DFT results

Q: What does DFT (r2SCAN) give for Bi substituting for Sb in LaNiSb (space group P63/mmc) (1 in 8)?
A: The a-axis lattice constant is 4.413 Å, the length of lattice vector c is 8.531 Å, the average bond length at the dopant site (3 nearest neighbors) is 2.617 Å and the ΔV/V (per-atom volumes) is 0.655 %.

Q: What does DFT (PBEsol) give for the neutral point defect Vac_S (site 6 of 7) in MgZn7S7Te (space group P1, no. 1) (32-site supercell, all Δμ = 0 relative to the elemental phases)?
A: The formation energy is 3.63 eV.

Q: What does DFT (PBEsol) give for a neutral As vacancy in BaTiAs2O8 (space group C2/m) (36-atom cell)?
A: The net magnetic moment of the simulation cell (spin only) is 1 Bohr magnetons and the largest local magnetic moment (spin contribution) is 0.282 Bohr magnetons.

Q: What does DFT (PBEsol) give for CsBaTeF (space group P4/nmm)?
A: The elastic tensor component C44 is 11.54 GPa, the Poisson's ratio (Voigt–Reuss–Hill average) is 0.301, the longitudinal sound speed in the polycrystalline material is 2.835 km s⁻¹, the v_t (polycrystal) is 1.513 km s⁻¹ and the Debye temperature from elastic constants is 157.4 K.

Q: What does hybrid DFT (HSE06) give for the neutral point defect Sb_i in LiCaSb (space group Pnma, no. 62) (24-site supercell, all Δμ = 0 relative to the elemental phases) (remark: doubtful: it includes the strain energy of another functional's geometry)?
A: The formation energy is 3.04 eV.

Q: What does DD-r²SCANH give for W2SeTe3 (space group P-3m1, no. 164)?
A: The calculated largest gap near E_F is 0.901 eV and the calculated occupied-unoccupied gap is 0.901 eV.

Task: estimate the DFT (PBEsol) result for HgZn4SeTe4 (space group R3m, no. 160).
Answer: lowest zone-centre optic mode frequency (negative when imaginary) 19.90 1/cm

Q: What does PBEsol+DMFT give for wolframite indium orthoniobate?
A: The max. long-lived d moment (PM state) is 0.017 Bohr magnetons and the maximum short-time (τ = 0) d-shell moment is 1.354 Bohr magnetons.